gaseous CrO2Me2 (name: dimethyldioxochromium) was studied in binary-encounter-Bethe (BEB) theory on Hartree-Fock orbitals with an ωB97M-V threshold (remark: not checked against measurements; its ionization threshold is unsure; Hartree-Fock's electronic state may differ from DFT's), where its maximum total EI cross section equals 11.1 Å² and its electron energy at which the ionization cross section peaks equals 90 eV.